Calculated properties

When the (101) tetragonal AgCuGa4 surface [P4/mmm] (10.2-Å-thick slab) is calculated with hybrid DFT (HSE06), the electronic density of states near the Fermi level (within about 0.2 eV) is 0.292 states/eV per atom. When the (10-10) surface of La3ZnAl3Si2 [P-62m] (12.5 Å film) is calculated with DFT (LDA), the electronic density of states near the Fermi level (within about 0.2 eV) is 0.367 states/eV per atom. We ran HSE12s on orthorhombic ordered ScSe0.8S0.2 [Immm] and found that its electronic density of states near the Fermi level (within about 0.2 eV) is 0.493 states/eV per atom. We ran DFT (PBEsol) on the (010) monoclinic CrCo5 surface [Cm] (4.9-Å-thick slab) and found that its electronic density of states near the Fermi level (within about 0.2 eV) is 1.364 states/eV per atom, its degree of spin polarisation around E_F is -45.02 % and its maximum local spin moment is 1.768 Bohr magnetons. We ran DFT (LDA) on orthorhombic ZrTaC2 [Pmmn] and found that its electronic density of states near the Fermi level (within about 0.2 eV) is 0.283 states/eV per atom. We ran hybrid DFT (HSE06) on the (0001) trigonal Pt7Au2 surface [P-31m] (13.7-Å-thick slab) and found that its electronic density of states near the Fermi level (within about 0.2 eV) is 0.772 states/eV per atom. We ran TM on the (100) surface of Ta4Pt [I4/m] (10.6 Å film) and found that its electronic density of states near the Fermi level (within about 0.2 eV) is 0.784 states/eV per atom. When the (100) surface of Rh2Pd [I4/mmm] (5.4 Å film) is calculated with hybrid DFT (HSE06), the electronic density of states near the Fermi level (within about 0.2 eV) is 1.225 states/eV per atom.